Computed values

We ran GGA-PBEsol on TaGe2 (space group P6222) and found that its min. optical phonon freq. at Γ (imag. as negative) is 78.74 cm-1.

We ran r2SCAN meta-GGA on ordered BeCd₀.₅Zn₁.₅Te₃ (space group P3m1) (shear strain of +3% between the [11̄00] and [112̄0] directions) and found that its min. optical phonon freq. at Γ (imag. as negative) is 24.95 cm-1, its mean electronic dielectric constant ε_∞ is 7.483 and its polarization-averaged long-wavelength refractive index is 2.736.

We ran BEEF-vdW on ordered LiMg₀.₅Zn₀.₅Bi (space group P4̄m2) (constrained to the Li₂MgZnSb₂ lattice) and found that its min. optical phonon freq. at Γ (imag. as negative) is -154.3 cm-1.

When TlScF₆ (space group R3̄) (under 10 GPa pressure) is calculated with r2SCAN meta-GGA, the min. optical phonon freq. at Γ (imag. as negative) is 39.73 cm-1.

We ran GGA-PBEsol on Hf3VP4 (space group P3m1) and found that its min. optical phonon freq. at Γ (imag. as negative) is 91.17 cm-1.

We ran GGA-PBEsol on Sr₂ScO₃H (space group I4mm) and found that its min. optical phonon freq. at Γ (imag. as negative) is 52.55 cm-1, its mean electronic dielectric constant ε_∞ is 4.160, its polarization-averaged long-wavelength refractive index is 2.040 and its birefringence (n_e − n_o) is -0.018.

We ran GGA-PBEsol on stannite Cu2ZnSiTe4 (space group I-42m) (-1.5% uniaxial strain along [110]) and found that its min. optical phonon freq. at Γ (imag. as negative) is 52.29 cm-1.

We ran r2SCAN meta-GGA on BiSbV₂O₈ (space group P2) and found that its min. optical phonon freq. at Γ (imag. as negative) is 29.18 cm-1, its mean electronic dielectric constant ε_∞ is 4.358 and its polarization-averaged long-wavelength refractive index is 2.088.

When NbPt₃S₈ (space group P3̄m1) is calculated with BEEF-vdW (remark: doubtful: it relaxed to a cell whose proportions differ from the given one's by over 8%), the min. optical phonon freq. at Γ (imag. as negative) is -120.1 cm-1.

When HfZr₂GeC₄ (space group P3m1) is calculated with r2SCAN meta-GGA, the min. optical phonon freq. at Γ (imag. as negative) is 57.64 cm-1, the average lattice thermal conductivity at 300 K is 39.55 W m⁻¹ K⁻¹, the lattice thermal conductivity perpendicular to the c axis at 300 K is 49.71 W m⁻¹ K⁻¹, the c-axis κ_lat at 300 K is 19.21 W m⁻¹ K⁻¹ and the average lattice thermal conductivity of the isotopically pure crystal at 300 K is 45.71 W m⁻¹ K⁻¹.

When CuPt₂Si (space group C2/m) is calculated with MACE-MPA-0 (machine-learned potential) (remark: doubtful: it relaxed to a cell whose proportions differ from the given one's by over 8%), the min. optical phonon freq. at Γ (imag. as negative) is -26.75 cm-1.

When MgCd₂S₂Se (space group Imm2) (under 3 GPa pressure) is calculated with PET-MAD-S 1.6+D3(BJ) (machine-learned potential), the min. optical phonon freq. at Γ (imag. as negative) is 41.52 cm-1.

We ran PET-OMat-S (machine-learned potential) on Li₄CuPBrCl (space group Imm2) and found that its min. optical phonon freq. at Γ (imag. as negative) is -83.99 cm-1.

We ran HSE06 hybrid DFT on KRbLaYTe₄ (space group P2/m) (+1.6% (001) biaxial strain) and found that its min. optical phonon freq. at Γ (imag. as negative) is 47.30 cm-1.

We ran PET-OMAD-S (machine-learned potential) on Ti₂Cr (space group Cmcm) and found that its min. optical phonon freq. at Γ (imag. as negative) is 127.2 cm-1.

We ran HSE06 hybrid DFT on MoB₃ (space group R3̄m) (+2.4% (0001) biaxial strain) and found that its min. optical phonon freq. at Γ (imag. as negative) is 251.9 cm-1.

When Sr₂AuN (space group R3̄m) is calculated with r2SCAN meta-GGA, the min. optical phonon freq. at Γ (imag. as negative) is 62.44 cm-1.

We ran PET-OMat-S (machine-learned potential) on CdSn3Se4 (space group P4/mmm) (+3% shear strain between [100] and [001]) and found that its min. optical phonon freq. at Γ (imag. as negative) is -29.84 cm-1.

When Hg₃S₂Se (space group C2/c) (constrained to the Pb₃S₂Se lattice) is calculated with r2SCAN meta-GGA, the min. optical phonon freq. at Γ (imag. as negative) is -32.59 cm-1.

When Al₅N₂PAs₂ (space group R3m) is calculated with r2SCAN meta-GGA, the min. optical phonon freq. at Γ (imag. as negative) is 58.87 cm-1.

When RuCo₂Ag (space group P3m1) (under 9 GPa pressure) is calculated with r2SCAN meta-GGA, the min. optical phonon freq. at Γ (imag. as negative) is 71.25 cm-1.

We ran GGA-PBEsol on CaLaYZn (space group I4/mmm) and found that its min. optical phonon freq. at Γ (imag. as negative) is 60.52 cm-1.

When Ir₃In₂Al (space group P4/mmm) (+3.6% biaxial strain in (001), no Poisson relaxation) is calculated with GGA-PBEsol, the min. optical phonon freq. at Γ (imag. as negative) is 47.51 cm-1.

We ran GGA-PBEsol on IrRhPt₁₀ (space group I4/mmm) (under 3 GPa pressure) and found that its min. optical phonon freq. at Γ (imag. as negative) is 54.42 cm-1.